Computed values

formula, symmetry, case, theory, result
TaW4SiB2, I4/mcm, -, DFT-r2SCAN, density 15.62 g/cm³; cohesive energy 7.47 eV/atom; states at Fermi level 0.47 per eV per atom
monoclinic Sr4Ge3N2, P2_1/m, -, r²SCAN+rVV10, energy of formation -0.82 eV per atom
hexagonal NbC8(10-12) surface, P6/mmm, -, DFT-r2SCAN, surface energy 0.30 J/m²
KAuS, Pnma, -, G₀W₀@r²SCAN, "calculated excess of the least direct gap over the band gap by G0W0, before the exciton 0.14 eV"
cubic spinel zinc germanate, Fd-3m, temperature: 300, DFT-r2SCAN, lattice thermal conductivity along c at 300 K by the Boltzmann equation in r2SCAN 11.00 W/(m K)
trigonal Zn2CaOS2, P3m1, -, DFT-r2SCAN, bulk modulus 77 GPa
cubic Tc4Mo3Ta, Im-3m, -, DFT-PBEsol, bulk modulus 297 GPa
orthorhombic TcSc3C4(101) surface, Immm, -, DFT-r2SCAN, surface energy 2.22 J/m²
Ga4GeO4, I-4, (100) surface, DFT-r2SCAN, surface energy 0.58 J/m²
MgZn4InAlO8, P21/c, -, DFT-r2SCAN, density 5.34 g/cm³; energy above competing phases 16 meV/atom; cohesive energy 4.55 eV/atom
Ni6Fe3S8, R-3m, "gap: HSE06, wavelength: 193, period: 100, width: 30, height: 150", "Meep, on r²SCAN", wire-grid extinction ratio at 193 nm 28.3 dB; wire-grid transmittance at 193 nm 28 %
tetragonal SrBa4O4, I4mm, -, DFT-r2SCAN, shear modulus 28 GPa; Young's modulus 67 GPa